compound; case; theory; remark; result
c-boron nitride; boron-site tin; DD-RSH-CAM; -; "nearest-neighbour distance dNN of Sn (neighbour: N), charge 0 1.88 Å; magnitude of the Sn displacement from its lattice site for defect charge 0 0.11 Å"
SiO2 on 4H-SiC(11-20); "Si atom (bonded to 2 O at 1.61 to 1.63 Å and 2 C at 1.89 to 1.92 Å; bonded to the added C; 0.8 Å into the amorphous SiO2 from the interface) at interstitial C (charge 0; 0.8 Å into the amorphous SiO2 from the interface) in a stack"; r²SCAN ΔSCF on HSE06 geometries; "atoms' shifts narrowly missed their lab check; one small model of the interface; atoms move off their sites; the frozen core made Si's shifts 12% too large in test molecules"; Si 2p core-level shift (CLS) referenced to the same atom in the defect-free cell -0.52 eV
180° domain wall on (010) in polar orthorhombic (Pca21) HfO2; with the tetragonal pattern reversed and the polar layers in register, which is locally Pbca, strained across the polar axis by +3% along a and 0% along b; HSE06 on r²SCAN+rVV10 geometries; not checked against measurements; "calculated band gap Eg (of a single domain, on the supercell's k-mesh) 6.1 eV; calculated band gap Eg (with the walls, on the supercell's k-mesh) 6.0 eV; VBM energy measured from the VBM of a single domain 0.00 eV; conduction-band edge shift relative to a single domain -0.14 eV"
gas-phase reaction InCl2(OSiH3) → InCl2 + OSiH3; -; a collision-limit estimate on PBE0-D3(BJ); not checked against measurements; "log10 of an upper bound on the high-pressure rate constant in s⁻¹ at 200 °C -18.8; log10 of an upper bound on the high-pressure rate constant in s⁻¹ at 300 °C -12.2; log10 of an upper bound on the high-pressure rate constant in s⁻¹ at 400 °C -7.6"
fragmentation of gas-phase ZrCl(OH)3⁺ to OH⁺ and neutral ZrCl(OH)2; -; ωB97M-V//ωB97X-D3(BJ); "not checked against measurements; a structure keeps a stray imaginary mode"; dissociation energy at 0 K 7.91 eV
CO2* → CO* + O* on Si-terminated tetragonal MoSi2(112) with 12.1 O/nm² preadsorbed; 1.24 nm² surface supercell; optB88-vdW//rev-vdW-DF2; "the same calculation in rev-vdW-DF2 missed its lab check on clean surfaces' barriers; the layer has a lower arrangement that the search missed; the barrier may be too high, as the path starts above the reactants' lowest state; the surface itself rearranges; the layer rearranges into a higher form than its reference, and a lower one may exist; may include a further rebuilding of the surface; it binds differently on the clean surface"; change in apparent activation energy relative to the clean surface, both measured from the gas phase 0.72 eV
NbCl4 adsorbed on Si-terminated NbSi2(10-12); -; detailed balance with unit sticking on r²SCAN+rVV10//rev-vdW-DF2; the same calculation in rev-vdW-DF2 missed its lab check on binding energies; "log10 of the thermal desorption rate constant k_des in s⁻¹ at 200 °C -10.8; log10 of the thermal desorption rate constant k_des in s⁻¹ at 300 °C -5.7; log10 of the thermal desorption rate constant k_des in s⁻¹ at 400 °C -2.1"
one hydrogen atom at an oxygen vacancy site in a-InGaZnO4 (cooling rate of 270 K/ps); n-type limit (EF at the CBM), references ½O2 and ½H2; DD-PBE0; "a learned potential made the glass; not checked against measurements"; standard deviation of the defect formation energy across sites (q = +1) 0.42 eV